Calculated properties

DFT-PBEsol gives PtNi₂Co₃ (P4/mmm) a heat of formation of 0.03 eV per atom.
DFT (LDA) gives InGa₄P₄Sb (R3m) (remark: doubtful: it includes the strain energy of another functional's geometry) a heat of formation of -0.25 eV per atom.
hybrid DFT (HSE06) gives Pb2AlTaO6 (Fm-3m) (-3% biaxial strain in the (001) plane, other dimensions held) a calculated E_gap of 3.56 eV.
DFT (LDA) predicts that TiAlSi (P-62m) has a N(E) within ~0.2 eV of EF of 0.840 states/eV per atom.
BEEF-vdW predicts that MoN (P63/mmc) has a N(E) within ~0.2 eV of EF of 0.400 states/eV per atom.
PET-OMat-S (machine-learned potential) predicts that Li2O (Fm-3m) (-3% biaxial strain in the (110) plane) has an elastic strain energy of 9.504 meV per atom and a direction-averaged in-plane stress σip (positive for tension) of -6.362 GPa.
DFT-PBEsol predicts that thallium lead iodide (I4/mcm) (remark: without LO-TO splitting) has a maximum zone-center phonon frequency (no LO-TO splitting) of 124 cm⁻¹.
DSH gives InAl₃As₄ (P3m1) (on the lattice of InAl3P4) a calculated E_gap of 1.91 eV.
r²SCAN+D3(BJ)-ATM predicts that Zr2Cu3Ga (R-3m) has a N(E) within ~0.2 eV of EF of 0.643 states/eV per atom, a spin polarization P close to the Fermi level of 9.66 % and a largest single-site spin moment (m_max) of 0.837 Bohr magnetons.
DFT (r2SCAN) gives CdTlN₃O₆ (R3) (remark: without LO-TO splitting) a maximum zone-center phonon frequency (no LO-TO splitting) of 1370 cm⁻¹.
hybrid DFT (HSE06) gives Ba₂SrAs₂ (P-3m1) a calculated E_gap of 0.95 eV.
TM predicts that In4GaN2Sb3 (R3m) has a N(E) within ~0.2 eV of EF of 0.196 states/eV per atom.